First-principles data

Crystal; Symmetry; System; Theory; Remark; Result
aluminum nitride; F4̄3m; interstitial Li atom at an intrinsic stacking fault (ISF) on (111), q = +1, with respect to the lowest-energy bulk site on the polar fault's low-energy side; HSE06 on r²SCAN geometries (VASP); "not checked against measurements; uncertain by about 0.02 eV from the potential step across the fault"; "site energy E_site for a position adjacent to 3 N and offset 1.4 Å from the middle of the fault toward the cation-polar face 0.511 eV; site energy E_site for a position adjacent to 4 N and offset 4.1 Å from the middle of the fault toward the cation-polar face -0.003 eV"
scandium trialuminide; Pm3̄m; Ni substituting for Sc at the (111) antiphase boundary, displacement vector 1/2[11̄0], relative to its bulk site; RPBE on rescaled r²SCAN geometries (VASP); "not checked against measurements; the reference site may not be converged; a lower structure may be missing"; "site energy at 1.2 Å from the fault center with 11 Al and 1 Sc neighbors -0.427 eV; site energy ΔE for 12-fold Al coordination, 3.5 Å from the central plane of the planar defect -0.073 eV"
cadmium selenide; P6₃mc; chlorine on a selenium site at an I2-type (0001) stacking fault, +1 charge state, referenced to the corresponding bulk site on the energetically favored side of the polar fault; PBEsol on rescaled r²SCAN geometries (VASP); "not checked against measurements; uncertain by about 0.01 eV from the potential step across the fault"; "site energy E_site in cubic (ABC) stacking at a distance of 0.4 Å from the central plane of the fault in the anion-face direction 0.032 eV; site energy at 3.1 Å from the fault center toward the cation face (cubic stacking) 0.054 eV; E_site (hexagonal stacking, 4.0 Å from the fault midplane toward the anion face) 0.003 eV"